rev-vdW-DF2//r2SCAN+rVV10 predicts that the reaction BCl3 → BCl2* + Cl* (dissociative adsorption) on SiO2(0001) (α-quartz, bare, siloxane termination) (lateral cell size 1.44 nm²) (remark: not checked against measurements; may be largely strain) has a final-state energy referenced to the separated reactants of 2.67 eV. HSE06 on r2SCAN geometries gives an H atom (of a hydroxyl; nearest O at 0.986 and 1.80 Å; its O has Zn at 1.93 Å (which has 4 O), In at 2.08 Å (6 O)) at interstitial H (charge +1; as a hydroxyl; nearest metals Zn at 2.5 Å, In at 2.6 Å, Ga at 3.0 Å, In at 3.0 Å and In at 3.2 Å) in am-InGaZnO4 (remark: such values missed their lab check, which had only other elements; a learned potential made the glass; includes a lasting rearrangement of the glass) a ²H quadrupole coupling constant C_Q of 0.231 MHz and an EFG tensor asymmetry of 0.09. ωB97M-V//ωB97X-D3(BJ) predicts that dissociative ionization of gaseous Pd(PF3)3 by electron impact to give Pd(PF3)2 + PF3⁺ + 2 e⁻ (remark: not checked against measurements) has a thermodynamic threshold (T = 0 K) of 12.36 eV. r2SCAN meta-GGA predicts that interstitially incorporated Cu in amorphous Ta4N (relaxation started from the biggest holes in the network, averaged over sites) (remark: not checked against measurements; a learned potential made the glass) has an E_sol (ref. bulk Cu) of -0.25 eV. r2SCAN+rVV10 gives SiMeCl3 adsorbed on Ru(0001), with a full layer of H in fcc hollows (molecular adsorbate, areal density 0.99 nm⁻²) (remark: not checked against measurements) an adsorption energy (negative if bound) of -0.44 eV. r2SCAN meta-GGA gives an In atom (neighbours O at 2.04, 2.07, 2.07 and 2.12 Å; nearest metal Zn at 3.23 Å; 2.21 Å from the defect) at an O vacancy (charge +2; the missing O was bonded to 3 In and 1 Zn; nearest metals In at 2.2 Å, In at 2.6 Å, Zn at 2.7 Å, In at 2.7 Å and In at 3.3 Å) in amorphous In-Ga-Zn oxide (In:Ga:Zn = 2:1:1) (remark: not checked against measurements; a learned potential made the glass; includes a lasting rearrangement of the glass; without the cell's charged background, about 0.2 eV higher per unit of positive charge; with the core hole its sign may differ) an In 1s BE shift (initial state only) vs. mean In BE of the defect-free film of 0.61 eV and an initial-state contribution to the In 1s binding energy shift, referenced to the same atom with no defect present of 0.72 eV. transition-state theory on HSE06-D3(BJ)//r2SCAN+rVV10 gives the reaction Ru(tmm)(CO)3 → Ru(tmm)(CO)2* + CO (Ru(tmm)(CO)3 = tricarbonyl(trimethylenemethane)ruthenium) at a full inhibitor layer of trichloro(propyl)silane (bound by Si(nPr)Cl3 + H* → SiC3H7Cl2* + HCl; 2.6 per nm²) on amorphous Si3N4 with 4.3 NH2 and 4.3 NH per nm² (1.16 nm² cell, gas at 10 Pa) (remark: not checked against measurements; a higher saddle may lie on the way; from a constrained structure, not a true saddle; its edge-sharing tetrahedra may be unusually reactive; one patch of a glass that a learned potential made; the slab has a lower form; with estimated vibrations) an Arrhenius activation energy of the reaction from the adsorbed state at 250 °C of 2.51 eV, a log10 of the rate constant from the adsorbed state in s⁻¹ at 250 °C of -10.7, a log10 of the reverse rate constant in s⁻¹ at 250 °C of 5.6 and a log10 of the reactive sticking probability at 250 °C of -23.2. RPBE//rev-vdW-DF2 gives NH3* → NH2* + H* on Mo(110) already carrying 3.6 × 10¹⁴ Br adatoms/cm² (lateral cell area: 1.12 nm²) an E_a from the adsorbed reactant of 0.86 eV, a transition-state energy relative to the separately adsorbed products of 1.49 eV and a change in transition-state energy from the clean surface, with both energies relative to the gas of 0.06 eV.